{"compound": "perovskite PbTiO3:Zr (1 Zr_Ti per 8 f.u.)", "system": "P4mm, relaxed at zero stress, pseudocubic axes a ≤ b ≤ c, monodomain, mechanically clamped response at 0 K", "method": "GGA-PBEsol", "remark": "the same calculation in r2SCAN+rVV10 missed its lab check; functionals give different forms of the perovskite cell; the cell is polar, so this may be a frozen ferroelectric's response", "Tr(ε_static)/3": 85.2, "static relative permittivity along the a axis": 116, "static permittivity εb": 116, "total (ionic + electronic) dielectric constant in the c direction": 24.0}
{"compound": "germanium and cerium co-doped Hf0.5Zr0.5O2, monoclinic P21/c polymorph, 6.25% and 6.25% of cation sites respectively", "system": "σ = 0, single SQS configuration, Hf14Zr14Ge2Ce2O64", "method": "HSE06", "mean static relative permittivity at constant strain": 19.2, "lowest principal static dielectric constant at constant strain": 16.5, "median principal value of the static relative permittivity tensor, constant strain": 19.3, "largest principal static relative permittivity ε^S": 21.8}
{"compound": "anatase TiO2 with 4 P_Ti + 1 Ti vacancy per 16 f.u.", "system": "lowest-energy config. found, stress = 0, SG P1, ideal anatase axes, a ≤ b, single domain, const. strain, T = 0 K", "method": "LDA", "remark": "the same calculation in r2SCAN+rVV10 missed its lab check", "Tr(ε_static)/3": 20.9, "static relative permittivity along the a axis": 26.8, "static permittivity εb": 21.2, "total (ionic + electronic) dielectric constant in the c direction": 14.7}
{"compound": "m-HfO2 in P21/c with Se replacing anions on 1.56% of anion sites", "system": "Hf32O63Se periodic cell, no epitaxial constraint, relaxed lattice", "method": "r2SCAN+rVV10", "mean static relative permittivity at constant strain": 18.1, "lowest principal static dielectric constant at constant strain": 14.9, "median principal value of the static relative permittivity tensor, constant strain": 18.8, "largest principal static relative permittivity ε^S": 20.7}